{"formula": "Gd,Ta-codoped polar orthorhombic Hf0.5Zr0.5O2 (Pca2₁) with 6.25% Gd and 6.25% Ta on the cation sites", "case": "zero external stress, single Hf14Zr14Gd2Ta2O64 SQS cell, lowest-lying free (unconstrained) switching path found, 32-f.u. cell", "xc": "PBEsol", "remark": "not checked against measurements; its saddle is one of uniform reversal", "ferroelectric switching barrier [meV per formula unit]": 42.4}
{"formula": "aqueous germanium–germanium bond oxidation in the GeH(GeH3)(OH)–GeH3 cluster model of Ge with peracetic acid as the oxidant", "case": "3 additional explicit water molecules, 1 M etchant, stepwise oxidation", "xc": "B3LYP-D4/C-PCM", "remark": "this method missed its lab check; ωB97M-V's barriers for Ge and SiGe are far above those from measured etch rates", "free energy rise between the two structures that determine the ωB97M-V barrier (25 °C) [kJ/mol]": 82.0}
{"formula": "S at the Mo(110)/TiN(111) coincidence interface with N-terminated TiN", "case": "one solute atom per 0.98 nm², with TiN strained 0.2% and -2.7% to fit a 14:13 surface-cell match at 0.8° rotation", "xc": "RPBE", "remark": "the same calculation in r2SCAN missed its lab check; an idealized interface, with no sites tried inside the TiN; the fracture surfaces are metastable", "ΔW_sep per solute atom (Rice-Wang), solute on the Mo fracture surface, negative for embrittlement [eV]": -3.83}
{"formula": "solid Fe(PH3)(CO)4", "case": "molecular crystal, space group Cc, 2 formula units per primitive cell", "xc": "r²SCAN-D4//rev-vdW-DF2", "remark": "the same calculation in rev-vdW-DF2 missed its lab check on differences between like compounds; melting and decomposition are ignored; this method overstates metal-organics' vapor pressures, on average over tenfold", "base-10 logarithm of the vapor pressure in Pa at -50 °C": -1.9, "base-10 logarithm of the vapor pressure in Pa at 0 °C": 1.3, "base-10 logarithm of the vapor pressure in Pa at 25 °C": 2.5, "base-10 logarithm of the vapor pressure in Pa at 50 °C": 3.5, "solid–vapour equilibrium temperature at 1 Torr [K]": 290}
{"formula": "Ta(NH2)I* → TaI* + NH2* on the N-terminated ε-TaN(10-11) surface", "xc": "optB88-vdW//rev-vdW-DF2", "remark": "the same calculation in rev-vdW-DF2 missed its lab check", "activation barrier relative to the adsorbed reactant [eV]": 0.68}
{"formula": "low-density non-crystalline InGaZnO4 (mass density 5.24 g/cm³)", "case": "O atom (bonded to 2 In, 1 Ga and 1 Zn at 2.08 to 2.33 Å), quenched structure 1, no defects", "xc": "r²SCAN with semicore states", "remark": "such values missed their lab check; a learned potential made the glass", "oxygen-17 quadrupolar coupling C_Q [MHz]": -3.15}
{"formula": "a-Ta2O5 (4.7 OH/nm²)", "case": "H2O adsorbed on a full inhibitor layer of acetic acid (bound by AcOH + OH* → C2H3O2* + H2O; 3.9 per nm²), slab cell with a surface area of 1.27 nm²", "xc": "r²SCAN+rVV10", "remark": "includes a rearrangement of the surface; one patch of a glass that a learned potential made; the reference surface relaxed to a lower form; the slab has a lower form", "change in the cell's dipole moment on adsorption (positive if its positive end points outward) [e Å]": -0.17, "vibrational zero-point term in the adsorption energy [eV]": 0.11, "entropy change upon adsorption within the harmonic approximation, T = 250 °C, p = 1 bar [J/(mol K)]": -168}
{"formula": "a 6-atom Rh cluster on bare α-MoO3(010)", "case": "unreacted with the surface", "xc": "HSE06+D3(BJ)//r²SCAN+rVV10", "remark": "the same calculation in r2SCAN+rVV10 missed its lab check; an atom lies within the surface; the program warned about an electronic state", "energy of the heaped or upright form less the flat-lying form [eV]": -0.49}
{"formula": "Sb in place of one Ir atom 4.4 Å below the Ir(111) surface", "xc": "rev-vdW-DF2", "remark": "this method missed its lab check on pure metals", "formation energy of substitutional Sb at the Ir site relative to SbH3(g) − 3/2 H2(g) and Ir(s) [eV]": -0.12}
{"formula": "the reaction CH3Cl* → CH3* + Cl* on Si-terminated TiSi(210) (axes b < c < a)", "xc": "optB88-vdW//rev-vdW-DF2", "remark": "not checked against measurements", "ΔE_rxn (species adsorbed separately) [eV]": -1.19}
{"formula": "Ru(0001) (clean)", "case": "band of the scissor of CH2 bonded to C and three Ru (one mode per cell) at the reacting site before the step Et* + H* → C2H6 (earlier: C2H6 dissociates at a bond to H), A_cell = 1.0 nm²", "xc": "PBEsol", "remark": "such values missed their lab check in r2SCAN+rVV10", "band position (harmonic approximation) [cm⁻¹]": 1046}
{"formula": "an SnS-type monolayer of SnTe", "case": "at +4% strain along the zigzag axis with the other axis held, relaxed from a polar start", "xc": "r²SCAN+rVV10", "remark": "not checked against measurements; another form is lower than the polar one", "valence band edge E_v relative to the upper vacuum level (at fractional position 0.80 along the line from Γ to Y) [eV]": -4.599, "conduction band minimum relative to the vacuum above (at 0.80 of the way from Γ to X) [eV]": -3.551}
{"formula": "amorphous indium gallium oxide with an atomic In:Ga ratio of 1:5", "case": "H atom (neighbours Ga at 1.65 Å (which has 4 O), Ga at 2.05 Å (5 O); nearest O at 2.52 and 2.62 Å) at an O vacancy holding one H (charge 0; as H on metal; the missing O was bonded to 3 Ga; nearest metals Ga at 1.8 Å, Ga at 2.0 Å, Ga at 2.7 Å, Ga at 3.1 Å and Ga at 3.4 Å)", "xc": "HSE06 on r²SCAN geometries", "remark": "a learned potential made the glass; this form is never the stable one in HSE06", "integrated s spin density within the atom's PAW sphere [electrons]": 0.001}
{"formula": "orthorhombic PtCuAsS2", "sg": "Cmc21", "case": "r2SCAN-relaxed structure, a < c < b", "xc": "PBEsol", "remark": "its Fermi surface is small, so slight doping could change this greatly; it has a gap, or nearly one, in some functional, so may be no metal", "areal ballistic conductance for transport normal to the (111) plane [×10¹⁵ S/m²]": 0.0438}
{"formula": "a free-standing (001) film of 6 cation layers cut from tetragonal (P42/nmc) HfO2", "case": "indexed on a 3.6 × 3.6 × 5.2 Å cell, with 2 × (O added as a peroxide) on each face per 25 Å² cell", "xc": "r²SCAN+rVV10", "remark": "not checked against measurements; it may have no barrier to the lower form; only metastable", "surface formation energy (mean of both faces, relative to the crystal and free O2 at 0 K) [J m-2]": 2.13, "total energy referenced to the bulk monoclinic (P21/c) crystal and isolated O2 molecules at T = 0 K [meV per cation]": 691.3, "reaction energy per O added to the bare film as a peroxide from O2 (negative if favourable) [eV]": 0.283, "excess energy over the most stable geometry identified for the same slab [meV per cation]": 24, "absolute electrostatic potential energy difference between the vacuum regions on either side of the slab [eV]": 1.53, "shift in bulk-based ionization potential from the bare-slab value (averaged over both surfaces) [eV]": 0.33}
{"formula": "single substitutional In impurity in the surface plane of Cu(110)", "xc": "BEEF-vdW on rescaled rev-vdW-DF2 geometries", "remark": "the same calculation in rev-vdW-DF2 missed its lab check on pure metals", "formation energy of substitutional In at the Cu site relative to InH3(g) − 3/2 H2(g) and Cu(s) [eV]": -2.71, "energy change on moving the impurity to this site from an equivalent site 3.7 Å below the surface [eV]": -1.08}